DFT results

bare a-InGaZnO₄, etch step *ZnF + HF(g) → *ZnF-F + H (on 1 O) (HF splitting its H-F bond; once the site has reacted with 1 HF), at a site with one Zn that starts bonded to F at 1.96, O at 1.96, O at 1.98 and O at 2.04 Å, 1.16 nm² cell by r2SCAN+rVV10 (remark: one patch of a glass that a learned potential made; the reference surface relaxed to a lower form) -> product Zn-F bond length (new bond) 1.91 Å